HSE06-D3(BJ)//r2SCAN+rVV10 run on otherwise hydrogen-terminated Si(110) surface, reaction BH3(g) → BH2* + H* (dissociative adsorption) at two bonded surface atoms (bare Si and bare Si), 1.25 nm² cell (remark: r2SCAN+rVV10 missed its lab check on barriers; a higher saddle may lie on the way; the saddle covers only a later part of the step; the saddle covers only part of the step) finished: reverse barrier = 0.29 eV
HSE06-D3(BJ)//r2SCAN+rVV10 run on clean GaN(0001)-2×2 with Ga adatoms, reaction Al(CH3)3(g) → Al(CH3)2* + CH3* (dissociative adsorption; Al(CH3)2 goes to the Ga rest atom and CH3 to the Ga adatom) at an adatom and the nearest rest atom (bare Ga and bare Ga), 1.05 nm² cell (remark: r2SCAN+rVV10 missed its lab check on barriers; a higher saddle may lie on the way; the saddle covers only a later part of the step; the saddle covers only part of the step) finished: reverse barrier = 0.34 eV
RPBE run on trivalent Si center back-bonded to two Si atoms and one O atom near the Si(001)/Al₂O₃ interface, 0.6 Å into the Si from interface 2, the lower (001) face of Si against Al2O3, total charge 0, reaction: Si• + NH3 → Si-NH2 + H (remark: one path at one site in one model; the bonds that change differ from those named; the released atom ends up bonded, not free; not checked against measurements) finished: reverse barrier = 0.87 eV
RPBE//r2SCAN+rVV10 run on amorphous SiO₂ with 1.4 free OH per nm², ligand transfer O* + TaF5 → O-TaF4* + F*, which hands F to a top Si atom (originally bonded to 4 O), 1.45 nm² cell (remark: not checked against measurements; a higher saddle may lie on the way; a lower path may exist; one patch of a glass that a learned potential made; other bonds change too; the barrier may be largely the molecule's release from another site; the site is in a strained three-membered ring; the surface is metastable, as it has a lower form) finished: reverse barrier = 2.17 eV
rev-vdW-DF2//r2SCAN+rVV10 run on bare β-Si₃N₄(10-10) slab, etch step HCl(g) → Cl (on 1 Si) + H (on 1 N) (HCl splitting its H-Cl bond, starting over Si and N), 1.32 nm² cell (remark: not checked against measurements; a barrierless path may exist) finished: reverse barrier = 3.43 eV
RPBE run on germanium dangling bond back-bonded to three germanium atoms near the interface of SiO₂ with Ge(001), 1.1 Å into the Ge from interface 2, total charge 0, reaction: Ge-H → bare Ge + H in a nearby bond (remark: one path at one site in one model; the products have a lower arrangement; not checked against measurements) finished: reverse barrier = 0.44 eV, reaction energy (final less initial state) = 1.13 eV
DFT-r2SCAN run on normal Zn-O bond close to the amorphous Al₂O₃/ZnO(11-20) interface, 0.1 Å into the ZnO from interface 1, total charge 0, reaction: Zn-O + H2 → Zn-H + H-O (remark: one path at one site in one model; not checked against measurements) finished: reverse barrier = 0.40 eV
r2SCAN+rVV10 run on fluorinated anatase TiO2(101), with 5.2 terminal F and 5.2 bridging F per nm², etch step *TiF2 + *O + HF(g) + H2O(g) → *TiF2-F + *O-H + H2O(g), where F is shared with Ti (HF splitting its H-F bond over TiF2 and O, with H2O as the proton's relay), 1.16 nm² cell (remark: not checked against measurements; a higher saddle may lie on the way; the product is barely a minimum; the saddle covers only a later part of the step; the saddle covers only part of the step) finished: reverse barrier (from the adsorbed products) = 0.03 eV
RPBE//r2SCAN+rVV10 run on hydroxylated bixbyite In2O3(111), with 3.4 bridging OH per nm², reaction O-H* + SiCl4 → O-SiCl3* + HCl (first ligand exchange), 1.78 nm² cell (remark: r2SCAN+rVV10 missed its lab check on barriers; a barrierless path may exist; a higher saddle may lie on the way; the saddle covers only a later part of the step; the saddle covers only part of the step) finished: reverse barrier (from the adsorbed products) = 0.02 eV
rev-vdW-DF2//r2SCAN+rVV10 run on chlorine-terminated m-HfO₂(-111) with a Cl surface density of 9.2 nm⁻², ligand transfer Cl* + Hacac → acac* + HCl, which hands acac to a top Hf atom (originally bonded to 4 O and 3 Cl), 1.31 nm² cell (remark: r2SCAN+rVV10 missed its lab check on barriers; a far lower form of the product probably exists; a higher saddle may lie on the way; a lower path may exist; includes the strain of a crowded layer) finished: reverse barrier (from the adsorbed products) = 0.81 eV
DFT-r2SCAN run on regular Hf-O bond near the boundary between an amorphous HfO₂ layer and its amorphous SiO₂ underlayer (model 2), 0.9 Å into the amorphous HfO2 from interface 1, total charge 0, reaction: among the atoms of Hf-O + H2, a step that breaks Hf-O and H-H and forms Hf-O, Hf-H, Hf-O and O-H (remark: one path at one site in one model; a more direct path may be much lower; may include a change elsewhere in the stack; the end differs between HSE06 and r2SCAN; not checked against measurements) finished: reverse barrier = 0.15 eV
HSE06-D3(BJ)//r2SCAN+rVV10 run on otherwise H-covered Ge(110), reaction SiCl3* + H* → SiCl2* + HCl(g) (elimination from an adsorbed fragment; the group's Cl leaves with the other site's H) at two bonded surface atoms (Ge-SiCl3 and Ge-H), 1.36 nm² cell (remark: not checked against measurements; a state with two lone dangling bonds may have a lower, spin-polarized form; other bonds change too) finished: reverse barrier (from the adsorbed products) = 0.47 eV
HSE06-D3(BJ)//r2SCAN+rVV10 run on hydroxylated α-Al2O3(0001), with 15.3 bridging OH per nm², reaction O-H* + Ga2Cl6 → O-Ga2Cl5* + HCl (first ligand exchange), 1.37 nm² cell (remark: r2SCAN+rVV10 missed its lab check on barriers; a barrierless path may exist; a higher saddle may lie on the way; other bonds change too) finished: reverse barrier (from the adsorbed products) = 0.56 eV
r2SCAN+rVV10 run on clean AlN(0001) (2×2) Al-adatom surface, reaction PH3(g) → PH2* + H* (dissociative adsorption; PH2 goes to the Al rest atom and H to the Al adatom) at an adatom and the nearest rest atom (bare Al and bare Al), 1.00 nm² cell (remark: this method missed its lab check on barriers; a lower path may exist; one fragment hasn't reached its own site; other bonds change too) finished: reverse barrier = 1.38 eV
DFT-r2SCAN run on SiO₂ on Si₀.₇₅Ge₀.₂₅(110) coherently strained to Si, Si dangling bond (backed by three Si, a centre of the Pb family) near the interface, 0.7 Å into the Si0.75Ge0.25 from interface 2, total charge 0, reaction: Si-H + H2O → Si-OH + H2 (remark: one path at one site in one model; the bonds that change differ from those named; the products have a lower arrangement; not checked against measurements) finished: reverse barrier = 0.97 eV
rev-vdW-DF2//r2SCAN+rVV10 run on Nb(110) surface, no adsorbates or surface termination groups, reaction WCl5 → WCl4* + Cl* (dissociative adsorption), 1.23 nm² cell (remark: r2SCAN+rVV10 missed its lab check on barriers; other bonds change too) finished: reverse barrier = 0.89 eV